| compound | symmetry | system | functional | result |
|---|---|---|---|---|
| MnO₆Ta₂ | P4₂/mnm | - | r²SCAN | calculated E_gap 1.7 eV |
| Cu3Au-type Ni₃Pt | - | double counting: fixed, kelvin: 600 | PBEsol+DMFT at 600 K with a fixed double counting, paramagnetic | DMFT bandgap Eg in the PM phase 0.0 eV; mass enhancement m*/m from DFT+DMFT 1.8; Sommerfeld coefficient γ per formula unit from DMFT 36.7 mJ/(mol K²); largest long-lived local moment along one axis in paramagnetic DMFT 0.3 μ_B; largest equal-time local moment along one axis in DMFT 1.06 μ_B |
| Lu₁₃Ni₆ | Im3̄ | - | r²SCAN | volumetric mass density 9.99 g/cc; E_compound − E_competing phases 84 meV per atom; E_coh per atom 4.65 eV atom⁻¹; DOS(EF) 0.97 per eV per atom |
| Be₃S₄Tl₂ | Ibam | - | r²SCAN+rVV10 | volumetric mass density 5.47 g/cc; E_compound − E_competing phases 65 meV per atom; E_coh per atom 4.09 eV atom⁻¹ |